Computed values

CaYO4 (010) surface (Cm), 7.5 Å thick by HSE06 => ionization potential 5.8 eV
SnGeTe2 (010) surface (Cm), 6.4 Å thick by PBEsol => ionization potential 4.6 eV
CsPdBr3 (010) surface (C2/m), 21.4 Å thick by rev-vdW-DF2 => ionization potential 6.1 eV
KO (Cmce), (110) surface, 9.6 Å film by HSE06 => ionization potential 3.1 eV
SnGe5 (010) surface (P21/m), 8.2 Å thick hydrogen-passivated film by HISS (remark: doubtful: this k-mesh is coarse for a metal) => ionization potential 4.9 eV
InGaAsSb (P2221), (110) surface, 4.3 Å film by PBEsol+D3(BJ) => ionization potential 4.9 eV
InGaP2 (Cm), (010) surface, 6.0 Å film by HSE06 => ionization potential 5.7 eV
Y4N2Te3 (010) surface (C2/m), 8.1 Å thick by PBEsol => ionization potential 4.2 eV
LiBeAs (11-20) surface (P63mc), 5.8 Å thick by HISS => ionization potential 5.0 eV
AgNiO2, thin (001)-oriented layer, thickness: approx. 7 Å, indexing: ordered cell, substitution: Na for outermost Ag by r2SCAN (remark: doubtful) => ionization potential 4.2 eV
Bi2Sb2STe5, neutral Te vacancy (site 3 of 5) in a sheet, 20-atom supercell by r2SCAN (remark: doubtful) => ionization potential 5.0 eV
chalcopyrite LiAlTe2 (110) surface, 11.2 Å thick by r2SCAN => ionization potential 5.9 eV
Ba2MgBi2 (100) surface (Cmc21), 5.0 Å thick by MS-PBEl => ionization potential 2.6 eV
Mg2HgSe3 (Cc), (010) surface, 6.4 Å film by PBEsol => ionization potential 5.9 eV
SrTeO4 (100) surface (Pbcn), 8.4 Å thick by TASK => ionization potential 6.6 eV
Y2SSeH2 (11-20) surface (P-3m1), 5.6 Å thick by optB88-vdW => ionization potential 5.1 eV
Sc2InAlN4 (P4/mmm), (110) surface, 4.4 Å film by HSE12 => ionization potential 4.6 eV
AgOF (010) surface (C2/m), 9.6 Å thick by r2SCAN-L => ionization potential 5.5 eV
KScO2 (P63/mmc), (11-20) surface, 8.0 Å film by LDA => ionization potential 3.5 eV
Ag2S3 (010) surface (Fdd2), 12.3 Å thick by HSE06 => ionization potential 5.9 eV
LuBiO3 (100) surface (Pnma), 6.1 Å thick by r2SCAN+D3(BJ) => ionization potential 5.6 eV
Cs2UBr6 (111) surface (Fm-3m), 19.1 Å thick by MGGAC => ionization potential 6.0 eV
Ca4GeS5, thin (100)-oriented layer, thickness: approx. 9 Å, indexing: ordered cell, substitution: Zn for outermost Ca by r2SCAN => ionization potential 5.6 eV
CdO (P63/m), (0001) surface, 7.4 Å film by LDA => ionization potential 6.1 eV